[PBEsol] tetragonal (P42/nmc) ZrO2 with Ge on 3.12% of the cation sites, stress-free, one quasi-random Zr31GeO64 cell (remark: the same calculation in r2SCAN+rVV10 missed its lab check): mean static dielectric constant at fixed strain = 44.0, minimum principal value of the static relative permittivity tensor at fixed strain = 20.7, intermediate principal value of the clamped static dielectric tensor = 55.2, largest principal low-frequency dielectric constant, clamped (fixed strain) = 56.0
[r²SCAN+rVV10 with PBEsol's Born charges and ε∞] anatase TiO2 co-doped with 1 In substituting for Ti and 1 interstitial Li per 8 formula units, lowest-energy config. found, zero-stress cell, s.g. Cm, ideal-anatase axes a ≤ b, monodomain, const. strain, 0 K (remark: this method missed its lab check; functionals disagree over twofold along one direction; the cell is polar, so this may be a frozen ferroelectric's response): average total (electronic + ionic) dielectric constant = 68.6, static κ along the a axis = 54.1, b-axis static dielectric constant = 124, zero-frequency relative permittivity for E ∥ c = 27.3
[PBEsol] monoclinic HfO2, space group P21/c, with Sn substituted on 6.25% of the cation sublattice, epitaxial constraint: polar phase (111), biaxial strain +2%, orientation of lowest energy for this phase, 1 SQS, Hf30Sn2O64 (remark: not checked against measurements): mean static dielectric constant at fixed strain = 19.1, out-of-plane static dielectric constant (constant strain, long axis ~55° and twofold axis ~55° from the film normal, normal inside the obtuse angle) = 19.8, direction-averaged optical permittivity = 5.11, minimum principal value of the static relative permittivity tensor at fixed strain = 15.9, intermediate principal value of the clamped static dielectric tensor = 20.2, largest principal low-frequency dielectric constant, clamped (fixed strain) = 21.1
[PBEsol] monoclinic (P21/c) HfO2 with uncompensated vacancies on 1.56% of the O sites, stress-free, Hf32O63 cell (remark: not checked against measurements): mean static dielectric constant at fixed strain = 18.3, direction-averaged optical permittivity = 5.12, minimum principal value of the static relative permittivity tensor at fixed strain = 14.9, intermediate principal value of the clamped static dielectric tensor = 18.9, largest principal low-frequency dielectric constant, clamped (fixed strain) = 21.1
[PBEsol] monoclinic (P21/c) HfO2 with Y on 6.25% of the cation sites, compensating vacancies on 1.56% of the O sites and uncompensated vacancies on 1.56% of the O sites, stress-free, one quasi-random Hf30Y2O62 cell (remark: not checked against measurements): mean static dielectric constant at fixed strain = 18.4, direction-averaged optical permittivity = 5.12, minimum principal value of the static relative permittivity tensor at fixed strain = 15.4, intermediate principal value of the clamped static dielectric tensor = 19.1, largest principal low-frequency dielectric constant, clamped (fixed strain) = 20.8
[r²SCAN+rVV10] N-substituted t-phase ZrO2 (space group P42/nmc), 3.12% of anion sites N, 1.56% of O sites vacant for charge compensation, epitaxially matched to polar-phase (001) at -2% in-plane biaxial strain, oriented to minimize its own energy, Zr32O61N2 cell (remark: this method missed its lab check): mean static dielectric constant at fixed strain = 42.0, total (electronic + ionic) out-of-plane dielectric constant at fixed strain, with the fourfold axis normal to the film = 19.4, minimum principal value of the static relative permittivity tensor at fixed strain = 19.4, intermediate principal value of the clamped static dielectric tensor = 47.2, largest principal low-frequency dielectric constant, clamped (fixed strain) = 59.3
[r²SCAN+rVV10 with PBEsol's Born charges and ε∞] TiO2/ZrO2 superlattice (rutile phase, (101) stacking), 1 and 1 cation planes in turn, stress-free, space group Pc, the ideal rutile cell's axes, single domain at 0 K and fixed strain (remark: this method missed its lab check; the cell is polar, so this may be a frozen ferroelectric's response; undoped rutile TiO2 comes out much too soft): average total (electronic + ionic) dielectric constant = 51.5, static permittivity ε_⊥ perpendicular to the layers = 61.7, static κ along the a axis = 46.0, b-axis static dielectric constant = 52.6, zero-frequency relative permittivity for E ∥ c = 55.8
[HSE06] polar orthorhombic (Pca21) ZrO2 with Ce on 25% of the cation sites, σ = 0, single SQS configuration, Zr24Ce8O64 (remark: the polar phase is strongly distorted): mean static dielectric constant at fixed strain = 33.3, ε_aa(0) at fixed strain, a being the long axis = 24.3, strain-clamped static dielectric constant ε_bb = 31.7, static dielectric tensor component ε_33 at fixed strain, with 3 along the polar axis c = 43.8
[r²SCAN+rVV10] polar orthorhombic (Pca21) Hf0.5Zr0.5O2 with Al on 6.25% of the cation sites and compensating vacancies on 1.56% of the O sites, (111) film at +2% biaxial strain, one quasi-random Hf15Zr15Al2O63 cell (remark: not checked against measurements): mean static dielectric constant at fixed strain = 25.8, low-frequency dielectric constant along the growth direction at constant strain = 26.7, direction-averaged optical permittivity = 4.76, ε_aa(0) at fixed strain, a being the long axis = 20.6, strain-clamped static dielectric constant ε_bb = 27.0, static dielectric tensor component ε_33 at fixed strain, with 3 along the polar axis c = 29.7
[r2SCAN] monoclinic (P21/c) Hf0.5Zr0.5O2 with La on 6.25% of the cation sites and compensating vacancies on 1.56% of the O sites, clamped to the polar phase's (001) plane at -3% biaxial strain, in its own lowest orientation, one quasi-random Hf15Zr15La2O63 cell (remark: not checked against measurements): mean static dielectric constant at fixed strain = 18.6, clamped static out-of-plane κ for the long axis along the film normal and the 2-fold axis in the film plane = 16.5, direction-averaged optical permittivity = 4.74, minimum principal value of the static relative permittivity tensor at fixed strain = 16.2, intermediate principal value of the clamped static dielectric tensor = 19.4, largest principal low-frequency dielectric constant, clamped (fixed strain) = 20.2
[LDA] tetragonal Hf0.5Zr0.5O2 (P42/nmc), epitaxial constraint: polar phase (101), biaxial strain +2%, orientation of lowest energy for this phase, 1 SQS, Hf16Zr16O64 (remark: the same calculation in r2SCAN+rVV10 missed its lab check; the tetragonal cell is distorted, and is tetragonal only on average): mean static dielectric constant at fixed strain = 34.3, out-of-plane static dielectric constant (constant strain, fourfold axis ~45° from the surface normal) = 28.6, minimum principal value of the static relative permittivity tensor at fixed strain = 19.8, intermediate principal value of the clamped static dielectric tensor = 39.1, largest principal low-frequency dielectric constant, clamped (fixed strain) = 44.0
[r²SCAN+rVV10 with PBEsol's Born charges and ε∞] oxygen-deficient Mg-doped rutile TiO2 (1 Ti-site Mg and 1 O vacancy in 8 f.u.), most stable candidate in the search, -2% biaxially strained (001) layer with Cm symmetry, rutile prototype axes with b ≥ a, monodomain at 0 K with no strain relaxation (remark: this method missed its lab check; the cell is polar, so this may be a frozen ferroelectric's response; undoped rutile TiO2 comes out much too soft): average total (electronic + ionic) dielectric constant = 70.2, static relative permittivity along the film normal = 83.7, static κ along the a axis = 63.4, b-axis static dielectric constant = 63.4, zero-frequency relative permittivity for E ∥ c = 83.7
[HSE06] polar Pca2₁ Hf0.5Zr0.5O2 containing Mg on 9.38% of cation sites together with compensating O-site vacancies on 4.69% of O sites, σ = 0, single SQS configuration, Zr15Hf14Mg3O61: mean static dielectric constant at fixed strain = 24.6, ε_aa(0) at fixed strain, a being the long axis = 19.7, strain-clamped static dielectric constant ε_bb = 24.3, static dielectric tensor component ε_33 at fixed strain, with 3 along the polar axis c = 29.8
[r2SCAN] monoclinic (P21/c) ZrO2 with Al on 12.5% of the cation sites and Ta on 12.5% of the cation sites, stress-free, one quasi-random Zr24Al4Ta4O64 cell: mean static dielectric constant at fixed strain = 21.0, minimum principal value of the static relative permittivity tensor at fixed strain = 17.7, intermediate principal value of the clamped static dielectric tensor = 21.6, largest principal low-frequency dielectric constant, clamped (fixed strain) = 23.9
[HSE06] Ga- and Nb-codoped o-ZrO2 (Pca2₁), Ga at 6.25% and Nb at 6.25% of the cation sublattice, σ = 0, single SQS configuration, Zr28Ga2Nb2O64: mean static dielectric constant at fixed strain = 27.1, ε_aa(0) at fixed strain, a being the long axis = 20.9, strain-clamped static dielectric constant ε_bb = 29.8, static dielectric tensor component ε_33 at fixed strain, with 3 along the polar axis c = 30.5
[r²SCAN+rVV10] polar orthorhombic (Pca21) HfO2 with La on 6.25% of the cation sites, Gd on 6.25% of the cation sites and compensating vacancies on 3.12% of the O sites, stress-free, one quasi-random Hf28La2Gd2O62 cell: mean static dielectric constant at fixed strain = 23.3, ε_aa(0) at fixed strain, a being the long axis = 19.8, strain-clamped static dielectric constant ε_bb = 23.5, static dielectric tensor component ε_33 at fixed strain, with 3 along the polar axis c = 26.4
[PBEsol] vacancy-compensated Y-doped HfO2 (monoclinic, P21/c) with 6.25% Y on cation sites and 1.56% vacancies on O sites, σ = 0, single SQS configuration, Hf30Y2O63: mean static dielectric constant at fixed strain = 18.1, minimum principal value of the static relative permittivity tensor at fixed strain = 15.0, intermediate principal value of the clamped static dielectric tensor = 18.8, largest principal low-frequency dielectric constant, clamped (fixed strain) = 20.4
[r2SCAN] tetragonal (P42/nmc) Hf0.5Zr0.5O2 co-doped with 12.5 at.% Al and 12.5 at.% Ta (cation basis), σ = 0, single SQS configuration, Hf12Zr12Al4Ta4O64 (remark: the same calculation in r2SCAN+rVV10 missed its lab check; the tetragonal cell is distorted, and is tetragonal only on average): mean static dielectric constant at fixed strain = 25.1, minimum principal value of the static relative permittivity tensor at fixed strain = 16.6, intermediate principal value of the clamped static dielectric tensor = 25.3, largest principal low-frequency dielectric constant, clamped (fixed strain) = 33.6
[LDA] polar orthorhombic (Pca21) HfO2 with Ti on 6.25% of the cation sites, (001)-oriented film at +1% biaxial strain, single Hf30Ti2O64 special quasirandom structure (remark: not checked against measurements): mean static dielectric constant at fixed strain = 24.2, low-frequency dielectric constant along the growth direction at constant strain = 23.6, direction-averaged optical permittivity = 5.31, ε_aa(0) at fixed strain, a being the long axis = 21.4, strain-clamped static dielectric constant ε_bb = 27.5, static dielectric tensor component ε_33 at fixed strain, with 3 along the polar axis c = 23.6
[PBEsol] Ruddlesden-Popper-type Sr3Ti2O7 with zirconium substituting for 2 of the titanium atoms in 2 formula units, lowest arrangement found, stress-free, space group P21, the ideal Ruddlesden-Popper cell's axes a ≤ b, single domain at 0 K and fixed strain (remark: the same calculation in r2SCAN+rVV10 missed its lab check; a very soft mode makes the permittivity uncertain along one axis; functionals disagree on whether it's polar): average total (electronic + ionic) dielectric constant = 57.7, static κ along the a axis = 74.6, b-axis static dielectric constant = 74.6, zero-frequency relative permittivity for E ∥ c = 23.8
[HSE06] tetragonal (P42/nmc) HfO2 co-doped with Gd on 6.25% and Ce on 3.12% of the cation sites, with compensating vacancies on 1.56% of the O sites, σ = 0, single SQS configuration, Hf29Gd2CeO63 (remark: the same calculation in r2SCAN+rVV10 missed its lab check; the tetragonal cell is distorted, and is tetragonal only on average; the cell is held, and may deform if free; linear only in small fields): mean static dielectric constant at fixed strain = 37.8, minimum principal value of the static relative permittivity tensor at fixed strain = 20.1, intermediate principal value of the clamped static dielectric tensor = 38.8, largest principal low-frequency dielectric constant, clamped (fixed strain) = 54.3
[PBEsol] TiO2 (rutile), (111) film at 50% of the full misfit strain on RuO2, space group C2/m, ideal rutile axes with a ≤ b, single domain, T = 0 K, constant strain (remark: the same calculation in r2SCAN+rVV10 missed its lab check; undoped rutile TiO2 comes out much too soft): average total (electronic + ionic) dielectric constant = 300, static relative permittivity along the film normal = 381, static κ along the a axis = 174, b-axis static dielectric constant = 174, zero-frequency relative permittivity for E ∥ c = 550
[LDA] perovskite SrTiO3 with 4 Ba for Sr in 8 formula units, one quasi-random cell, (001) film clamped to the lattice of SrVO3, space group P42mc, pseudocubic axes a ≤ b, single domain at 0 K and fixed strain (remark: the same calculation in r2SCAN+rVV10 missed its lab check; for one orientation of the dopants; the cell is polar, so this may be a frozen ferroelectric's response; omits the quantum motion that keeps real SrTiO3 non-polar): average total (electronic + ionic) dielectric constant = 43.0, static relative permittivity along the film normal = 25.1, static κ along the a axis = 51.9, b-axis static dielectric constant = 51.9, zero-frequency relative permittivity for E ∥ c = 25.1
[r²SCAN+rVV10] P42/nmc tetragonal ZrO2, Be on 3.12% of cation sites, compensating O vacancies on 1.56% of O sites, epitaxial constraint: polar phase (111), biaxial strain 0%, orientation of lowest energy for this phase, 1 SQS, Zr31BeO63 (remark: this method missed its lab check): mean static dielectric constant at fixed strain = 40.8, out-of-plane static dielectric constant (constant strain, fourfold axis ~55° from the surface normal) = 37.1, minimum principal value of the static relative permittivity tensor at fixed strain = 19.7, intermediate principal value of the clamped static dielectric tensor = 46.1, largest principal low-frequency dielectric constant, clamped (fixed strain) = 56.7
[PBEsol] rutile TiO2 with 4 Ti replaced by Sc and 4 by Ta in a supercell of 8 formula units, lowest arrangement found, stress-free, space group P-421m, the ideal rutile cell's axes a ≤ b, single domain at 0 K and fixed strain (remark: the same calculation in r2SCAN+rVV10 missed its lab check; undoped rutile TiO2 comes out much too soft): average total (electronic + ionic) dielectric constant = 36.5, static κ along the a axis = 38.4, b-axis static dielectric constant = 38.4, zero-frequency relative permittivity for E ∥ c = 32.7
[LDA] polar Pca2₁ HfO2 containing Sc on 6.25% of cation sites together with compensating O-site vacancies on 1.56% of O sites, (001)-oriented film at 0% biaxial strain, single Hf30Sc2O63 special quasirandom structure (remark: not checked against measurements): mean static dielectric constant at fixed strain = 20.9, low-frequency dielectric constant along the growth direction at constant strain = 21.4, direction-averaged optical permittivity = 5.12, ε_aa(0) at fixed strain, a being the long axis = 18.8, strain-clamped static dielectric constant ε_bb = 22.7, static dielectric tensor component ε_33 at fixed strain, with 3 along the polar axis c = 21.4
[r²SCAN+rVV10] vacancy-compensated In-doped HfO2 (monoclinic, P21/c) with 6.25% In on cation sites and 1.56% vacancies on O sites, epitaxial constraint: polar phase (001), biaxial strain 0%, orientation of lowest energy for this phase, 1 SQS, Hf30In2O63 (remark: not checked against measurements): mean static dielectric constant at fixed strain = 17.0, clamped static out-of-plane κ for the long axis along the film normal and the 2-fold axis in the film plane = 14.5, direction-averaged optical permittivity = 4.56, minimum principal value of the static relative permittivity tensor at fixed strain = 14.1, intermediate principal value of the clamped static dielectric tensor = 18.3, largest principal low-frequency dielectric constant, clamped (fixed strain) = 18.6
[PBEsol] vacancy-compensated Sr-doped ZrO2 (monoclinic, P21/c) with 3.12% Sr on cation sites and 1.56% vacancies on O sites, epitaxial constraint: polar phase (001), biaxial strain +2%, orientation of lowest energy for this phase, 1 SQS, Zr31SrO63 (remark: not checked against measurements): mean static dielectric constant at fixed strain = 20.6, ε_r,⊥ (static, clamped), long axis and twofold axis in the film's plane = 23.1, direction-averaged optical permittivity = 5.21, minimum principal value of the static relative permittivity tensor at fixed strain = 17.5, intermediate principal value of the clamped static dielectric tensor = 21.1, largest principal low-frequency dielectric constant, clamped (fixed strain) = 23.2
[PBEsol] oxygen-deficient Nd-doped rutile TiO2 (2 Ti-site Nd and 1 O vacancy in 8 f.u.), lowest-energy ordering found, stress-free lattice, symmetry P1, ideal rutile axes chosen so that a ≤ b, single domain, mechanically clamped response at 0 K (remark: the same calculation in r2SCAN+rVV10 missed its lab check; the rutile cell is partly reconstructed; undoped rutile TiO2 comes out much too soft): average total (electronic + ionic) dielectric constant = 25.7, static κ along the a axis = 23.1, b-axis static dielectric constant = 22.2, zero-frequency relative permittivity for E ∥ c = 31.7
[PBEsol] tetragonal (P42/nmc) ZrO2 with Sn on 6.25% of the cation sites and uncompensated vacancies on 1.56% of the O sites, stress-free, one quasi-random Zr30Sn2O63 cell (remark: the same calculation in r2SCAN+rVV10 missed its lab check): mean static dielectric constant at fixed strain = 51.8, minimum principal value of the static relative permittivity tensor at fixed strain = 20.4, intermediate principal value of the clamped static dielectric tensor = 64.2, largest principal low-frequency dielectric constant, clamped (fixed strain) = 70.6
[r2SCAN] polar orthorhombic (Pca21) ZrO2 with In on 12.5% of the cation sites and Ta on 12.5% of the cation sites, stress-free, one quasi-random Zr24In4Ta4O64 cell: mean static dielectric constant at fixed strain = 26.3, ε_aa(0) at fixed strain, a being the long axis = 21.9, strain-clamped static dielectric constant ε_bb = 28.7, static dielectric tensor component ε_33 at fixed strain, with 3 along the polar axis c = 28.2
[r²SCAN+rVV10] polar orthorhombic (Pca21) Hf0.5Zr0.5O2 with Si on 6.25% of the cation sites, (001)-oriented film at -2% biaxial strain, single Hf15Zr15Si2O64 special quasirandom structure (remark: not checked against measurements): mean static dielectric constant at fixed strain = 23.7, low-frequency dielectric constant along the growth direction at constant strain = 28.7, direction-averaged optical permittivity = 4.80, ε_aa(0) at fixed strain, a being the long axis = 18.0, strain-clamped static dielectric constant ε_bb = 24.5, static dielectric tensor component ε_33 at fixed strain, with 3 along the polar axis c = 28.7